hexagonal LiSrSb (space group P63/mmc, hexagonal); r2SCAN0; calculated bandgap 2.25 eV